Compound & Symmetry & Method & Result \\
\hline
La2IrSi3 & P6/mmm, hexagonal & DFT (PBE) & density 7.06 g/cm³; energy above competing phases -31 meV/atom; cohesive energy 5.82 eV/atom; states at Fermi level 0.34 per eV per atom \\
MnVO3 & P1, triclinic & hybrid DFT (HSE06) & theoretical band gap 2.04 eV \\